Calculated properties

| Formula | System | Theory | Remark | Result |
|---|---|---|---|---|
| hydrogen-terminated silicon (110) surface with one H atom on each topmost Si | reaction Ge2H6 → GeH2(GeH3)* + H* (opening one of the surface's Si-Si bonds), supercell area of 1.25 nm² | HSE06-D3(BJ)//r²SCAN+rVV10 | r2SCAN+rVV10 missed its lab check on barriers; a higher saddle may lie on the way; other bonds change too | activation barrier from the adsorbed state 2.29 eV; E_TS − E(separated reactants) 1.92 eV |
| TiN(111), with a full layer of O in the places of the next N, and H on one O in three, carrying the product of O-H* + Ru(dmbd)(CO)3 → O-Ru(CO)3(dmbd·H)* | reaction Ru(CO)3(dmbd·H)* + H2 → RuH(CO)3(dmbd·H)* + H* (with that H on an atom that held the fragment), 0.93 nm² cell | RPBE//r²SCAN+rVV10 | not checked against measurements; includes a rearrangement of the surface | activation barrier from the adsorbed state 0.26 eV |
| methylated amorphous SiO2 with 2.8 Si-CH3/nm² and 1.4 OH/nm² (model of SiOCH) | reaction C4H7O2* + H2 → nPrCOOH + H* at a full inhibitor layer of butanoic acid (bound by nPrCOOH + OH* → C4H7O2* + H2O; 0.7 per nm²), supercell area of 1.45 nm² | r²SCAN+rVV10 | this method missed its lab check on layers' densities and losses; one patch of a glass that a learned potential made; the slab may have a lower form | activation barrier from the adsorbed state 1.50 eV; E_TS − E(separated reactants) 1.41 eV; adsorbed-product state energy with respect to the isolated reactants 0.62 eV; reaction energy from the separated reactants to the separated products 1.22 eV; energy required to desorb the gaseous product 0.61 eV |
| amorphous HfO2 with 6.7 OH per nm² | reaction O-H* + CoCp(CO)2 → O-Co(CO)2* + CpH (CoCp(CO)2 = dicarbonyl(cyclopentadienyl)cobalt), 1.19 nm² cell | HSE06-D3(BJ)//r²SCAN+rVV10 | r2SCAN+rVV10 missed its lab check on barriers; one patch of a glass that a learned potential made; other bonds change too; the saddle may be that of another motion | activation barrier from the adsorbed state 2.11 eV; E_TS − E(separated reactants) 1.00 eV |
| amorphous Si3N4 slab terminated by F (4.3 per nm²) and NH (4.3 per nm²) | reaction N-H* + Ru(dmbd)(CO)3 → N-Ru(CO)3(dmbd·H)* (Ru(dmbd)(CO)3 = tricarbonyl(2,3-dimethylbutadiene)ruthenium), supercell area of 1.16 nm² | HSE06-D3(BJ)//r²SCAN+rVV10 | r2SCAN+rVV10 missed its lab check on barriers; its edge-sharing tetrahedra may be unusually reactive; one patch of a glass that a learned potential made; the slab has a lower form | activation barrier from the adsorbed state 2.14 eV; E_TS − E(separated reactants) 1.23 eV |